| formula | space group | case | functional | remark | result |
|---|---|---|---|---|---|
| VPd2NiGe2 | No. 11 | (001) face, 21.6 Å thick film | r2SCAN meta-GGA | doubtful | density of states within about 0.2 eV of the Fermi level 0.488 states/eV per atom; spin polarisation near the Fermi level 8.23 %; largest spin moment on one atom 2.274 μB |
| ZrV4Mo | No. 216 | Ta_V center, 1 in every 16 substituted | MACE-MPA-0 (machine-learned potential) | - | substitution energy 0.3 eV |
| Fe3Al2Si | P-3m1 | Ru substituting for Fe (8-fold site), 1 in 27 | OFR2 | - | density of states within about 0.4 eV of the Fermi level 0.861 states/eV per atom; spin polarisation near the Fermi level -37.91 %; net spin moment of the cell 8.339 μB; largest spin moment on one atom 0.504 μB |
| ScRhPtIn | No. 119 | (100) face, 10.7 Å thick film | optB88-vdW | - | density of states within about 0.2 eV of the Fermi level 0.438 states/eV per atom |
| Cu2SiS3 | No. 36 | (100) face, 5.4 Å thick film | HSE06 hybrid DFT | - | electron affinity 3.3 eV |
| YRu2GeSi | No. 107 | (100) face, 4.2 Å thick film | GGA-PBEsol | - | work function 4.5 eV |
| RaHfS3 | No. 38 | neutral S_i center, cell size N_atoms = 30 | GGA-PBEsol | - | largest shift of a host atom 0.488 Å |
| HfAs | No. 63 | (001) face, 10.9 Å thick film | r2SCAN+SOC | - | work function 3.1 eV |
| Cs2CdGeTe4 | No. 121 | (100) face, 13.5 Å thick film | WC | - | ionization potential 5.0 eV |
| InGaSb2 | Pmn21 | (110) surface, 8.7 Å film | GGA-PBEsol | - | electron affinity 4.1 eV |
| scheelite-type scandium vanadate | No. 88 | Sb_Sc center, 1 in every 4 substituted | DFT-LDA | doubtful: it includes the strain energy of another functional's geometry | substitution energy 7.2 eV |
| MgSc3Ni2 | No. 123 | (110) face, 4.4 Å thick film | r2SCAN+rVV10 | - | density of states within about 0.2 eV of the Fermi level 0.873 states/eV per atom |
| Sn3Ge2Si | Cm | (010) surface, 6.4 Å film, hydrogen-capped | PET-OMAD-S (machine-learned potential) | - | surface energy relative to the bulk and H2 molecules 0.374 J/m² |
| YZrAs | P4/nmm | (100) surface, 8.1 Å film | HSE06 hybrid DFT | - | calculated band gap 0.0 eV |
| V4N2PAs | No. 187 | (11-20) face, 7.5 Å thick film | r2SCAN meta-GGA | - | mean distance to the nearest neighbour 2.071 Å; distance between the film's outermost nuclei 7.136 Å; shortest distance between two atoms 1.903 Å |
| NiSeS5F2 | No. 1 | - | BEEF-vdW | doubtful | hole mass (harmonic mean over directions) 1.365 m_e |